DFT results

CH3CCHC(CH2)O* dissociation to CH3CCHCCH2* + O* on the NiSi(111) surface exposing both Ni and Si / r²SCAN+rVV10//rev-vdW-DF2 (remark: the same calculation in rev-vdW-DF2 missed its lab check) / activation energy from the adsorbed reactant 1.21 eV
CH3C(C)NC* dissociation into CH3CC* and CN* on Ni(111) / optB88-vdW//rev-vdW-DF2 (remark: the same calculation in rev-vdW-DF2 missed its lab check) / activation energy from the adsorbed reactant 1.04 eV
MoOI(a) → MoO(a) + I(a) on the Si-terminated (112) face of the tetragonal polymorph of MoSi2 / rev-vdW-DF2 (remark: this method missed its lab check) / activation energy from the adsorbed reactant 0.45 eV
decomposition of surface-bound CHF2 to surface-bound CF2 and hydrogen adatom on Ir(211) / optB88-vdW//rev-vdW-DF2 (remark: the same calculation in rev-vdW-DF2 missed its lab check; the saddle is mainly another motion than the bond's breaking) / activation energy from the adsorbed reactant 0.24 eV
reaction Al(dmap)(CH3)2* → Al(dmap)(CH3)* + CH3* on Al/Ni-terminated NiAl(110), dmap: 1-dimethylamino-2-propoxide / r²SCAN+rVV10//rev-vdW-DF2 (remark: the same calculation in rev-vdW-DF2 missed its lab check) / activation energy from the adsorbed reactant 0.37 eV / apparent activation energy relative to the gas-phase reactant -1.17 eV
the reaction SiBrCl* → SiBr* + Cl* on Si-terminated tetragonal WSi2(112) / RPBE//rev-vdW-DF2 / activation energy from the adsorbed reactant 0.32 eV
reaction Rh(MeCp)* → Rh(cyclo[C(CH2)CHCHCHCH])* + H* on Rh(211) / r²SCAN+rVV10//rev-vdW-DF2 (remark: the same calculation in rev-vdW-DF2 missed its lab check; the slab's lower magnetic state isn't used) / activation energy from the adsorbed reactant 0.57 eV
decomposition of surface-bound RuI2 to surface-bound RuI and iodine adatom on Ru(0001) / rev-vdW-DF2 (remark: this method missed its lab check) / activation energy from the adsorbed reactant 0.05 eV
CCHCHCC(a) → CHCHC(a) + C2(a), Al3Sc(111), Al/Sc termination / RPBE//rev-vdW-DF2 (remark: the surface itself rearranges) / activation energy from the adsorbed reactant 1.38 eV
reaction BC* → B* + C* on Al-terminated θ-CuAl2(001) / RPBE//rev-vdW-DF2 (remark: the saddle has no imaginary mode on a rigid slab; the barrier may be too low, as DFT didn't follow the whole path) / activation energy from the adsorbed reactant 1.85 eV
the reaction NH2NH* → NH2* + NH* on Cu(111) / optB88-vdW//rev-vdW-DF2 (remark: the same calculation in rev-vdW-DF2 missed its lab check) / activation energy from the adsorbed reactant 0.95 eV
the reaction TiH(NH2)Cl* → TiH(NH2)* + Cl* on N/Ti-terminated TiN(100) / RPBE//rev-vdW-DF2 / activation energy from the adsorbed reactant 1.28 eV